Calculated properties

compound, symmetry, system, functional, remark, result
4H-silicon carbide, -, "B_{C} center, 4H polytype, charge +1, spin 1, on the quasi-cubic site of C, about Cs symmetry, nucleus: Si with 4 C at 1.88 to 1.90 Å, 3.21 Å from the atom with the most spin", DD-PBE0 on HSE06 geometries, the ground state is unsure, Voronoi spin population of the atom 0.009 electrons
quartz (silica), P3_221, "H_{i}-Sn_{Si} complex, charge 0, spin 1/2, about C1 symmetry, nucleus: Si with 4 O at 1.59 to 1.62 Å, 3.3 Å from the atom with the most spin", DD-PBE0 on HSE06 geometries, -, Voronoi spin population of the atom 0.004 electrons
silicon, -, "Fe_{i}-Ge_{Si} complex, charge +1, spin 3/2, about Cs symmetry, nucleus: Si with 4 Si at 2.33 to 2.39 Å and 1 Fe at 2.47 Å, 2.47 Å from the atom with the most spin", hybrid DFT (HSE06), -, Voronoi spin population of the atom 0.011 electrons; Ns↑ − Ns↓ in the atom's PAW sphere -0.002 electrons; p-orbital spin population in the atom's PAW sphere 0.003 electrons; d-projected spin magnetization within the atom's PAW sphere 0.003 electrons
gallium arsenide, -, "v_{Ga}-O_{As} complex, charge 0, spin 1, about Cs symmetry, nucleus: Ga with 4 As at 2.44 to 2.47 Å, 2.44 Å from the atom with the most spin, mean of 2 alike", r²SCAN on HSE06 geometries, -, Voronoi spin population of the atom 0.009 electrons
germanium, -, "v_{Ge}-v_{Ge} complex, at the measured lattice, charge -1, spin 1/2, about Cs symmetry, nucleus: Ge with 4 Ge at 2.45 to 2.50 Å, 4.48 Å from the atom with the most spin, mean of 2 alike", hybrid DFT (HSE06), this charge is never the stable one; may be spin-contaminated, Voronoi spin population of the atom 0.042 electrons; Ns↑ − Ns↓ in the atom's PAW sphere 0.004 electrons; p-orbital spin population in the atom's PAW sphere 0.019 electrons; d-projected spin magnetization within the atom's PAW sphere 0.001 electrons
bixbyite indium oxide, Ia-3, "Fe_{In} center, charge 0, spin 5/2, on the In site with 6 O at a mean 2.19 Å, about C2 symmetry, nucleus: In with 6 O at 2.13 to 2.24 Å, 3.83 Å from the atom with the most spin, mean of 2 alike", DD-PBE0 on HSE06 geometries, -, Voronoi spin population of the atom 0.003 electrons
o-hafnium oxide, Pca2_1, "O_{i} center, charge +1, spin 1/2, about C1 symmetry, nucleus: O with 1 O at 1.32 Å and 2 Hf at 2.14 to 2.19 Å, part of the defect and with the most spin", r²SCAN on HSE06 geometries, this charge is never the stable one; the electron may be partly the host's own, Voronoi spin population of the atom 0.440 electrons
beta-silicon nitride, -, "O_{N}-Mg_{Si} complex, charge 0, spin 1/2, on the N site with 3 Si at a mean 1.74 Å, about C1 symmetry, nucleus: Si with 4 N at 1.73 to 1.74 Å, 3.34 Å from the atom with the most spin", DD-PBE0 on HSE06 geometries, -, Voronoi spin population of the atom 0.000 electrons
zinc-blende SiGe, F-43m, "interstitial B, an ordered alloy, charge 0, spin 1/2, about Cs symmetry, nucleus: Si with 1 B at 1.96 Å and 3 Ge at 2.38 to 2.47 Å, 2.92 Å from the atom with the most spin", DD-PBE0 on HSE06 geometries, this charge is never the stable one, Voronoi spin population of the atom 0.019 electrons
disilicon dinitride oxide, Cmc2_1, "v_{N}-O_{N} complex, charge +1, spin 1/2, about C1 symmetry, nucleus: Si with 1 O at 1.62 Å and 2 N at 1.71 to 1.73 Å, 3.31 Å from the atom with the most spin", r²SCAN on HSE06 geometries, this charge is never the stable one, Voronoi spin population of the atom 0.156 electrons
indium phosphide, -, "v_{P} center, charge 0, spin 1/2, about D2d symmetry, nucleus: P with 4 In at 2.55 to 2.57 Å, 2.57 Å from the atom with the most spin, mean of 8 alike", hybrid DFT (HSE06), this charge is never the stable one; a mean over unlike nuclei or directions, Voronoi spin population of the atom 0.040 electrons; Ns↑ − Ns↓ in the atom's PAW sphere 0.004 electrons; p-orbital spin population in the atom's PAW sphere 0.019 electrons
monoclinic ZrO2, P21/c, "vacancy of O next to a vacancy of Zr, charge -3, spin 1/2, on the O site with 3 Zr at a mean 2.09 Å, about C1 symmetry, nucleus: Zr with 6 O at 2.04 to 2.26 Å, with the most spin", PBEsol on HSE06 geometries, -, Voronoi spin population of the atom 0.364 electrons